Task: estimate the r2SCAN+rVV10 result for monoclinic C4H12F10N2Th2 [#14].
Answer: Th quadrupolar coupling constant C_Q (absolute value) 1202 MHz and highest zero-field quadrupole resonance frequency of the Th nuclei 345 MHz

Task: estimate the r2SCAN result for Ta2Ni2Ir [P4/mbm].
Answer: Ni quadrupolar coupling constant C_Q (absolute value) 30.3 MHz and highest zero-field quadrupole resonance frequency of the Ni nuclei 15.2 MHz

Q: What does r2SCAN+rVV10 give for Pb2CdO2F2 [C2/m]?
A: The O quadrupolar coupling constant C_Q (absolute value) is 1.19 MHz, the highest zero-field quadrupole resonance frequency of the O nuclei is 0.348 MHz, the V_zz at the F nucleus is -1.49 ×10²¹ V/m² and the EFG asymmetry (F) is 0.30.

Q: What does r2SCAN give for orthorhombic CuSc3Zn2 [#65]?
A: The Zn quadrupolar coupling constant C_Q (absolute value) is 0.270 MHz and the highest zero-field quadrupole resonance frequency of the Zn nuclei is 0.076 MHz.

Q: What does r2SCAN give for tetragonal Hf2PdTa2 [#139]?
A: The Ta quadrupolar coupling constant C_Q (absolute value) is 1396 MHz, the highest zero-field quadrupole resonance frequency of the Ta nuclei is 299 MHz, the V_zz at the Pd nucleus is -9.46 ×10²¹ V/m², the EFG asymmetry (Pd) is 0.00, the Pd quadrupolar coupling constant C_Q (absolute value) is 151 MHz and the highest zero-field quadrupole resonance frequency of the Pd nuclei is 45.3 MHz.

Task: estimate the r2SCAN+U result for orthorhombic CuF7HfK [#63].
Answer: Cu quadrupolar coupling constant C_Q (absolute value) 118 MHz, highest zero-field quadrupole resonance frequency of the Cu nuclei 64.0 MHz, V_zz at the Hf nucleus -19.9 ×10²¹ V/m², EFG asymmetry (Hf) 0.62, Hf quadrupolar coupling constant C_Q (absolute value) 1625 MHz and highest zero-field quadrupole resonance frequency of the Hf nuclei 334 MHz

Q: What does r2SCAN+U give for MnPtCr2O8 [Cmmm]?
A: The Cr quadrupolar coupling constant C_Q (absolute value) is 16.0 MHz and the highest zero-field quadrupole resonance frequency of the Cr nuclei is 8.45 MHz.

Q: What does r2SCAN give for KNaGdNbO5 [P4/nmm]?
A: The Na quadrupolar coupling constant C_Q (absolute value) is 1.90 MHz, the highest zero-field quadrupole resonance frequency of the Na nuclei is 0.952 MHz, the V_zz at the Gd nucleus is 3.68 ×10²¹ V/m², the EFG asymmetry (Gd) is 0.00, the Gd quadrupolar coupling constant C_Q (absolute value) is 113 MHz and the highest zero-field quadrupole resonance frequency of the Gd nuclei is 56.6 MHz.

Q: What does r2SCAN+rVV10 give for rhombohedral GeSeTh2 [#166]?
A: The Ge quadrupolar coupling constant C_Q (absolute value) is 7.46 MHz, the highest zero-field quadrupole resonance frequency of the Ge nuclei is 1.24 MHz, the V_zz at the Se nucleus is -1.91 ×10²¹ V/m² and the EFG asymmetry (Se) is 0.00.

Task: estimate the r2SCAN+rVV10 result for hexagonal As2Ba3Sb4Sr3 [#189].
Answer: Sr quadrupolar coupling constant C_Q (absolute value) 10.9 MHz, highest zero-field quadrupole resonance frequency of the Sr nuclei 1.70 MHz, V_zz at the Sb nucleus 48.7 ×10²¹ V/m², EFG asymmetry (Sb) 0.00, Sb quadrupolar coupling constant C_Q (absolute value) 640 MHz and highest zero-field quadrupole resonance frequency of the Sb nuclei 192 MHz

Task: estimate the r2SCAN result for hexagonal AsGeLa2Pd2 [#187].
Answer: Ge quadrupolar coupling constant C_Q (absolute value) 14.9 MHz, highest zero-field quadrupole resonance frequency of the Ge nuclei 2.48 MHz, V_zz at the As nucleus -9.75 ×10²¹ V/m², EFG asymmetry (As) 0.00, As quadrupolar coupling constant C_Q (absolute value) 73.3 MHz and highest zero-field quadrupole resonance frequency of the As nuclei 36.6 MHz

Task: estimate the r2SCAN result for hexagonal AlCTaZr [#187].
Answer: Ta quadrupolar coupling constant C_Q (absolute value) 528 MHz, highest zero-field quadrupole resonance frequency of the Ta nuclei 113 MHz, V_zz at the C nucleus 0.12 ×10²¹ V/m² and EFG asymmetry (C) 0.00